Computed values

At the v2-sregTM level, LaBiS [P4/nmm] (remark: doubtful: the k-mesh, or the interpolation on it, may be too coarse) shows a DOS near EF (about ±0.2 eV) of 0.085 states/eV per atom.